4H-SiC, F$_\text{C}$–Vac$_\text{C}$ center, 4H polytype, charge +3, on the C site with 4 Si at 1.89 Å and the C site with 4 Si at 1.88 to 1.90 Å, atom: C with 4 Si at 1.84 to 1.92 Å, 3.0 Å from the defect by HSE06 ΔSCF on r2SCAN geometries (remark: such values missed their lab check) -> C 1s XPS chemical shift vs. the equivalent site in the defect-free crystal 1.44 eV, C 1s core-level binding energy shift relative to the average over C sites in the perfect crystal 1.42 eV
AlN (0001) face bearing NH$_{3}$ on one in four first-layer Al atoms and NH$_{2}$ on all the others, once it has adsorbed 4.0 HF/nm², reaction HF(g) → HF(surface, split or whole), surface area of 1.00 nm² per cell by HSE06//r2SCAN+rVV10 (remark: not checked against measurements; the polar slab has an unscreened field) -> average reaction energy from zero to this coverage -1.65 eV, avg. reaction energy, initial coverage 2.0 nm⁻², final coverage as stated -1.72 eV
gaseous HfHF⁻, doublet, anion of: fluorohydridohafnium by ωB97X-D3(BJ) -> d(Hf–H) 1.955 angstrom, d(Hf–F) 1.951 angstrom, bond angle ∠(F–Hf–H) 132 °
Hf(NEtMe)4 adsorbed on Ru(0001), with a quarter layer of O in hcp hollows (2×2), coverage 0.57 per nm², intact by r2SCAN+rVV10 (remark: not checked against measurements) -> adsorption energy (negative if bound) -2.91 eV